Simulation summary

Al3Sc2La in P4/mmm / r2SCAN+SOC / D(E) averaged from about 0.2 eV below to about 0.2 eV above EF: 0.487 states/eV per atom
TiAg in P-6m2 / r2SCAN+rVV10 / D(E) averaged from about 0.2 eV below to about 0.2 eV above EF: 0.673 states/eV per atom
TiMoSe2Te2 in P2/m, on the lattice of HfTiSe2Te2 / rVV10 / D(E) averaged from about 0.2 eV below to about 0.2 eV above EF: 0.566 states/eV per atom / spin polarization ratio near the Fermi energy: 48.78 % / maximum spin magnetic moment on a single atom: 1.595 μB
WVZr in P4/nmm / DFT-HSE06 / D(E) averaged from about 0.2 eV below to about 0.2 eV above EF: 0.796 states/eV per atom
In2V4CO in P-3m1 / DFT-PBEsol / D(E) averaged from about 0.2 eV below to about 0.2 eV above EF: 0.735 states/eV per atom / polycrystalline shear modulus in the Voigt-Reuss-Hill approximation: 64.88 GPa / isotropic Young's modulus in the Voigt–Reuss–Hill (VRH) scheme: 170.2 GPa / c11: 219.4 GPa / c12: 134.1 GPa / c13: 95.68 GPa
TiZr2VN4 in Cmmm / DFT-PBEsol / D(E) averaged from about 0.2 eV below to about 0.2 eV above EF: 0.435 states/eV per atom / spin polarization ratio near the Fermi energy: -6.08 % / polycrystalline shear modulus in the Voigt-Reuss-Hill approximation: 171.2 GPa / isotropic Young's modulus in the Voigt–Reuss–Hill (VRH) scheme: 423.3 GPa / maximum spin magnetic moment on a single atom: 1.021 μB / νH: 0.236
TiNb2MoN4 in Pmm2 / r2SCAN+SOC / D(E) averaged from about 0.2 eV below to about 0.2 eV above EF: 0.177 states/eV per atom
Sn3SSe3Te2 in P3m1, on the lattice of Pt3SSe3Te2 / rVV10 / D(E) averaged from about 0.2 eV below to about 0.2 eV above EF: 0.406 states/eV per atom
Ir2YMg2 in I4/mmm / MS0 / D(E) averaged from about 0.2 eV below to about 0.2 eV above EF: 0.387 states/eV per atom
TaNb3AsBi3 in Pmm2, +2.4% uniaxial strain along [010], other dimensions held / DFT-r2SCAN / D(E) averaged from about 0.2 eV below to about 0.2 eV above EF: 0.283 states/eV per atom / strain energy: 7.330 meV/atom / uniaxial stress σ (positive in tension): 4.362 GPa
TlBaS6I in P-6m2 / HISS+SOC (remark: doubtful) / D(E) averaged from about 0.2 eV below to about 0.2 eV above EF: 0.261 states/eV per atom
AgPt2Sc in I4/mmm / rev-vdW-DF2 / D(E) averaged from about 0.2 eV below to about 0.2 eV above EF: 0.356 states/eV per atom / Fermi velocity averaged over the Fermi surface: 6.109 10⁵ m/s
ZnAl5 in P-6m2 / DFT-r2SCAN / D(E) averaged from about 0.2 eV below to about 0.2 eV above EF: 0.347 states/eV per atom / direction-averaged Drude plasma frequency: 10.00 eV / intraband plasma frequency ωp (E ∥ ab): 9.835 eV / Drude ħω_p (c-axis component): 10.33 eV / bulk resistivity × MFP, directional mean: 6.701 10⁻¹⁶ Ω m² / (ρλ)_ab: 6.707 10⁻¹⁶ Ω m²
PbCoFeMo in F-43m / DFT (LDA) / D(E) averaged from about 0.2 eV below to about 0.2 eV above EF: 1.157 states/eV per atom / Fermi velocity averaged over the Fermi surface: 1.757 10⁵ m/s / spin polarization ratio near the Fermi energy: 22.96 % / maximum spin magnetic moment on a single atom: 1.238 μB
GaMg2 in P4/nmm / DFT-PBEsol / D(E) averaged from about 0.2 eV below to about 0.2 eV above EF: 0.339 states/eV per atom / direction-averaged Drude plasma frequency: 6.420 eV / intraband plasma frequency ωp (E ∥ ab): 7.198 eV / Drude ħω_p (c-axis component): 4.478 eV / bulk resistivity × MFP, directional mean: 11.87 10⁻¹⁶ Ω m² / (ρλ)_ab: 9.815 10⁻¹⁶ Ω m²
GaNiSrGe2 in I4mm / r2SCAN+rVV10 / D(E) averaged from about 0.2 eV below to about 0.2 eV above EF: 0.306 states/eV per atom
OsOBr2 in Immm / r2SCAN+D3(BJ) / D(E) averaged from about 0.2 eV below to about 0.2 eV above EF: 0.220 states/eV per atom / Fermi velocity averaged over the Fermi surface: 8.122 10⁵ m/s
InRh2Fe in P4/mmm, -4.5% uniaxial strain along [100] / r2SCAN+SOC / D(E) averaged from about 0.2 eV below to about 0.2 eV above EF: 0.436 states/eV per atom / maximum spin magnetic moment on a single atom: 3.398 μB / highest atom-resolved orbital moment mL in absolute value: 0.044 μB
Pt2In2B in Immm / DFT-r2SCAN / D(E) averaged from about 0.2 eV below to about 0.2 eV above EF: 0.292 states/eV per atom
ZnNi6W in P4/mmm / TM (remark: doubtful: the cell isn't fully relaxed) / D(E) averaged from about 0.2 eV below to about 0.2 eV above EF: 0.284 states/eV per atom
VHf3P4 in P3m1 / DFT-PBEsol / D(E) averaged from about 0.2 eV below to about 0.2 eV above EF: 0.568 states/eV per atom / spin polarization ratio near the Fermi energy: 15.51 %
Mo3Nb2Ta in Cmmm / DFT (LDA) / D(E) averaged from about 0.2 eV below to about 0.2 eV above EF: 0.662 states/eV per atom
Sn4AgIr in P4/mmm / DFT-PBEsol / D(E) averaged from about 0.2 eV below to about 0.2 eV above EF: 0.396 states/eV per atom / direction-averaged Drude plasma frequency: 5.320 eV / intraband plasma frequency ωp (E ∥ ab): 4.991 eV / bulk resistivity × MFP, directional mean: 14.34 10⁻¹⁶ Ω m² / (ρλ)_ab: 16.78 10⁻¹⁶ Ω m² / ρ0 × λ (∥ c): 11.11 10⁻¹⁶ Ω m²
WSeTe in C2/m, -3% biaxial strain in the (100) plane, other dimensions held / SCAN / D(E) averaged from about 0.2 eV below to about 0.2 eV above EF: 0.242 states/eV per atom